{"compound": "tetragonal Mo2N", "method": "r2SCAN + SOC", "remark": "not checked against measurements; the lattice has imaginary phonons at 295 K in one or more functionals", "areal ballistic conductance for transport normal to the (001) plane [×10¹⁵ S/m²]": 0.844, "areal ballistic conductance for transport normal to the (100) plane [×10¹⁵ S/m²]": 0.926, "areal ballistic conductance for transport normal to the (110) plane [×10¹⁵ S/m²]": 0.918, "areal ballistic conductance for transport normal to the (101) plane [×10¹⁵ S/m²]": 0.917, "areal ballistic conductance for transport normal to the (111) plane [×10¹⁵ S/m²]": 0.921, "direction-averaged specific Sharvin conductance [×10¹⁵ S/m²]": 0.910}
{"compound": "NiPPd", "space_group": "P-62m, No. 189", "system": "r2SCAN-optimized geometry", "method": "r²SCAN", "areal ballistic conductance for transport normal to the (0001) plane [×10¹⁵ S/m²]": 0.644, "areal ballistic conductance for transport normal to the (10-10) plane [×10¹⁵ S/m²]": 0.590, "areal ballistic conductance for transport normal to the (11-20) plane [×10¹⁵ S/m²]": 0.609, "areal ballistic conductance for transport normal to the (10-11) plane [×10¹⁵ S/m²]": 0.615}
{"compound": "HfSb2", "space_group": "Pnnm, No. 58", "system": "at the r2SCAN equilibrium geometry, lattice constants ordered c < a < b", "method": "HSE06", "areal ballistic conductance for transport normal to the (111) plane [×10¹⁵ S/m²]": 0.0837}
{"compound": "Cr3Si-type AlMo3", "system": "r2SCAN-optimized geometry", "method": "LAK", "areal ballistic conductance for transport normal to the (001) plane [×10¹⁵ S/m²]": 0.581, "areal ballistic conductance for transport normal to the (110) plane [×10¹⁵ S/m²]": 0.507, "areal ballistic conductance for transport normal to the (111) plane [×10¹⁵ S/m²]": 0.519}
{"compound": "L12 Ga3Lu", "method": "r2SCAN + SOC", "remark": "not checked against measurements", "areal ballistic conductance for transport normal to the (001) plane [×10¹⁵ S/m²]": 0.818, "areal ballistic conductance for transport normal to the (110) plane [×10¹⁵ S/m²]": 0.819, "areal ballistic conductance for transport normal to the (111) plane [×10¹⁵ S/m²]": 0.804, "direction-averaged specific Sharvin conductance [×10¹⁵ S/m²]": 0.819}
{"compound": "BNi4Y", "space_group": "P6/mmm, No. 191", "method": "r2SCAN + SOC", "remark": "not checked against measurements", "areal ballistic conductance for transport normal to the (0001) plane [×10¹⁵ S/m²]": 0.629, "areal ballistic conductance for transport normal to the (10-10) plane [×10¹⁵ S/m²]": 0.329, "areal ballistic conductance for transport normal to the (11-20) plane [×10¹⁵ S/m²]": 0.333, "areal ballistic conductance for transport normal to the (10-11) plane [×10¹⁵ S/m²]": 0.478, "direction-averaged specific Sharvin conductance [×10¹⁵ S/m²]": 0.471}
{"compound": "half-Heusler BiCuMg", "system": "r2SCAN-optimized geometry", "method": "r²SCAN", "areal ballistic conductance for transport normal to the (001) plane [×10¹⁵ S/m²]": 0.208, "areal ballistic conductance for transport normal to the (110) plane [×10¹⁵ S/m²]": 0.212, "areal ballistic conductance for transport normal to the (111) plane [×10¹⁵ S/m²]": 0.216}
{"compound": "Na3Cu4S4", "space_group": "Pbam", "system": "r2SCAN structure, axes c < a < b", "method": "HSE06", "areal ballistic conductance for transport normal to the (111) plane [×10¹⁵ S/m²]": 0.266}